Calculated properties

antipolar orthorhombic (Pbca) Hf₀.₅Zr₀.₅O₂ doped with 3.12 cat.% Ba, charge-compensated by oxygen vacancies on 1.56% of the O sites, in-plane lattice fixed to the polar phase's (111) plane at 0% biaxial strain, most stable orientation of this phase, one Zr₁₆Hf₁₅BaO₆₃ special quasirandom structure by HSE06 on r2SCAN+rVV10 geometries (remark: not checked against measurements) -> energy relative to the polar Pca21 film -12.8 meV per formula unit
polar orthorhombic HfO₂ (Pca2₁) with N on 3.12% of anion sites, charge-compensated by vacancies on 1.56% of O sites, lattice-matched to the (111) plane of the polar phase at 0% biaxial strain, in its own lowest-energy orientation, Hf₃₂O₆₁N₂ supercell by r²SCAN (remark: not checked against measurements) -> energy relative to the polar Pca21 film 0.0 meV per formula unit
HfO₂:Nd (6.25 cat%) in the monoclinic P21/c phase with compensating V_O on 1.56% of sites, in-plane lattice fixed to the polar phase's (111) plane at +2% biaxial strain, most stable orientation of this phase, one Hf₃₀Nd₂O₆₃ special quasirandom structure by PBEsol (remark: not checked against measurements) -> energy relative to the polar Pca21 film -10.6 meV per formula unit
tetragonal (P42/nmc) phase of ZrO₂ doped with Er on 6.25% of cation sites, with 1.56% of the O sites vacant for charge compensation, in-plane lattice fixed to the polar phase's (111) plane at +2% biaxial strain, most stable orientation of this phase, one Zr₃₀Er₂O₆₃ special quasirandom structure by r2SCAN+rVV10 (remark: this method missed its lab check; the tetragonal cell is distorted, and is tetragonal only on average) -> energy relative to the polar Pca21 film -9.0 meV per formula unit
antipolar orthorhombic (Pbca) ZrO₂ doped with 3.12 cat.% Be, charge-compensated by oxygen vacancies on 1.56% of the O sites, in-plane lattice fixed to the polar phase's (111) plane at -2% biaxial strain, most stable orientation of this phase, one Zr₃₁BeO₆₃ special quasirandom structure by PBEsol (remark: not checked against measurements) -> energy relative to the polar Pca21 film -25.6 meV per formula unit